DFT results

Mn-Fe-Pd-Ni compound MnFe2PdNi2, (110) thin film, about 7 Å thick | HSE06 | magnetic moment: 2.1 μ_B/atom
Zr-Ta-Fe compound Zr2Ta3Fe (R-3m, No. 166) | PBEsol+DMFT | largest lasting magnetic moment of any d shell in the paramagnetic regime: 0.000 μ_B | largest instantaneous d-shell magnetic moment: 1.768 μ_B | QP mass enhancement: 1.036
Ca-Mg-Rh compound CaMg2Rh (Pnma, No. 62) | r2SCAN | lattice parameter a: 7.863 Å | unit-cell parameter b: 7.800 Å | length of lattice vector c: 5.689 Å | crystallographic density Dx: 3.647 g/cm^3 | mean nearest-neighbour (NN) spacing: 2.773 Å | shortest interatomic distance: 2.718 Å
zirconium lead oxide ZrPbO4 (I41md, No. 109), (110) surface plane, 4.9 Å film | HSE06 | calculated bandgap energy: 2.8 eV
titanium molybdenum niobium selenide TiMo2NbSe8 (Pmm2, No. 25), P replacing Se (PSe) (next to 1 Mo and 2 Ti), 1 in 16 | HSE06 | density of states within about 0.4 eV of the Fermi energy: 0.315 states/eV per atom
RbMnCl2Br (I4/mcm), neutral Cl vacancy, 30-atom cell | HSE06 (remark: doubtful) | net spin magnetisation per cell: 0.495 μ_B | max. atomic spin moment ms: 4.569 μ_B
lanthanum rhodium gold antimonide La2Rh3AuSb4 (C222, No. 21) | r2SCAN | density of states within about 0.4 eV of the Fermi energy: 0.460 states/eV per atom
Ti-Rh-Pd compound Ti5RhPd4 (P4/mmm, No. 123), (101) surface plane, 8.4 Å film | r2SCAN-L | vacuum work function: 3.9 eV
Ca4GeTeSe4 (I4/m, No. 87) | vdW-DF3-opt2 (remark: doubtful: it includes the strain energy of another functional's geometry) | formation enthalpy: -1.6 eV atom⁻¹
Pd-Au-Ag-Sn compound Pd3Au2AgSn6 (C2/m, No. 12), Ga replacing Sn (GaSn) (next to 2 Ag, 1 Au and 3 Pd), 1 in 18 | PBEsol | density of states within about 0.4 eV of the Fermi energy: 0.358 states/eV per atom
Ru-In-Sn compound Ru2InSn (P4/mmm, No. 123) | r2SCAN | density of states within about 0.4 eV of the Fermi energy: 0.488 states/eV per atom
Ba3AlGaGeSi (Cc, No. 9) | MACE-MPA-0 (machine-learned potential) | mixing energy relative to Ba3Al2GeSi and Ba3Ga2GeSi in the C2/c structure: -0.802 meV per atom
Mg-In-Bi compound MgInBi (F-43m, No. 216), (110) surface plane, 7.4 Å film | r2SCAN | vacuum work function: 4.0 eV
calcium lead bromide Ca2PbBr6 (C2/m, No. 12) | HISS+SOC | average electron effective mass: 1.24 m₀
alpha′-Ag3In (Pm-3m, No. 221), Pd replacing In (PdIn), 1 in 8 | SG4 | density of states within about 0.4 eV of the Fermi energy: 0.293 states/eV per atom
calcium aluminum oxide CaAl2O4 (P21/m, No. 11), Rh replacing Ca (RhCa), 1 in 4 | HSE06 | calculated maximum gap around the Fermi energy: 3.446 eV | calculated E_gap (HOMO-LUMO): 3.446 eV | net spin magnetisation per cell: 3 μ_B | max. atomic spin moment ms: 2.356 μ_B
Cs2TlVSe4 (I-42m), (001) surface, 11.5 Å film | HSE06 | calculated bandgap energy: 1.6 eV
(010)-oriented Na5Cl4Br surface (C2/m, No. 12), 4.0 Å film | HSE06 | γ_surf: 0.3 J/m^2
Mg-Lu-Ni compound MgLu2Ni9 (R3m, No. 160) | r2SCAN | crystallographic density Dx: 9.451 g/cm^3 | mean nearest-neighbour (NN) spacing: 2.492 Å | lattice parameter a: 4.824 Å | length of lattice vector c: 23.61 Å | average distance from Lu to its 15 nearest neighbors: 2.920 Å
lead sulfide PbS2 (Pnnm, No. 58), (010) surface plane, 10.5 Å film | HSE06 | mean nearest-neighbour (NN) spacing: 2.326 Å | film thickness (nucleus to nucleus): 7.513 Å | shortest interatomic distance: 2.064 Å
Al-Sn compound AlSn4 (Ccce, No. 68) | SevenNet-0 (machine-learned potential) (remark: doubtful: it relaxed to a cell whose proportions differ from the given one's by over 8%) | V/N: 27 A^3/atom
BaMgAu2Al2 (P-3m1), (11-20) surface, 4.5 Å film | r2SCAN+D4 | γ_surf: 1.0 J/m^2
Mo4SSe5Te2 (P1), neutral Mo vacancy (site 2 of 4), 24-atom cell | HSE06 | calculated E_gap (HOMO-LUMO): 0.000 eV
Sr4Mg3Al (P4/mmm), neutral Sr-on-Mg antisite (8-fold site), 32-atom cell, from the pure elements | PBEsol | formation energy E_f: 0.6 eV